According to PBEsol at r²SCAN's lattice, an oxygen–oxygen defect pair (O_i–O_i) in ferroelectric orthorhombic hafnium oxide (charge 0, at a 3-fold site of O, C1 symmetry, local vibrational mode: the 2nd highest of 2, mainly a stretch of O-O) (remark: its lab check passed, but had no case like this) has an ω_harm of 894 cm-1.